[PBE0-D3(BJ)] gas-phase reaction TaO(OMe)3 → TaO(OMe)2 + OMe: d_reactant(Ta-O), leaving ligand = 1.887 Å, overall Wiberg-Mayer bond order between the leaving ligand and the rest of the complex = 0.94, relaxed force constant of the cleaved bond, before cleavage = 415 N/m, sum of Bader atomic charges over the leaving ligand in the reactant = -0.60 e, ΔE_elec for dissociation into unrelaxed fragments = 494 kJ/mol
[PBE0-D3(BJ)] the gas-phase reaction Ta(NtBu)(OH)3 → Ta(NtBu)(OH)2 + OH: d_reactant(Ta-O), leaving ligand = 1.909 Å, overall Wiberg-Mayer bond order between the leaving ligand and the rest of the complex = 0.93, relaxed force constant of the cleaved bond, before cleavage = 381 N/m, sum of Bader atomic charges over the leaving ligand in the reactant = -0.63 e, ΔE_elec for dissociation into unrelaxed fragments = 543 kJ/mol
[PBE0-D3(BJ)] gas-phase reaction Ta(NEt)(OMe)3 → Ta(NEt)(OMe)2 + OMe: d_reactant(Ta-O), leaving ligand = 1.895 Å, overall Wiberg-Mayer bond order between the leaving ligand and the rest of the complex = 0.92, relaxed force constant of the cleaved bond, before cleavage = 399 N/m, sum of Bader atomic charges over the leaving ligand in the reactant = -0.62 e, ΔE_elec for dissociation into unrelaxed fragments = 491 kJ/mol